DFT results

MgCaO2 (Pmmn) (on the lattice of MgCdO2) was studied in B3PW91, where its calculated band-gap energy equals 6.38 eV. Ta3TiN4 (P-6m2) (on the lattice of TiMo3N4) was studied in r2SCAN-L, where its density of states N(E) averaged over approximately EF ± 0.2 eV equals 0.426 states/eV per atom.